Ba3Au2Zn2Sb4 (P-3m1), 121Sb Mössbauer spectrum by r2SCAN+rVV10 → mean isomer shift δ with respect to InSb 1.05 mm/s
Cu1 Ni3 Sc2 (P6_3/mmc, #194) by r²SCAN → spectral width of the indefinite-permittivity range 0.00 eV, average imaginary part of the interband relative permittivity (800–2500 nm) 55